Calculated properties

Formula & Space group & System & Theory & Reaction energy for hydrolysis to HCl [eV per H₂O] \\
\hline
cubic perovskite CsMgCl$_3$ & - & anion: Cl & r2SCAN+rVV10 & 0.25 \\
Hf$_2$Zr$_2$C$_3$Cl$_2$ & P-3m1, no. 164 & anion: Cl & r2SCAN+rVV10 & -1.03 \\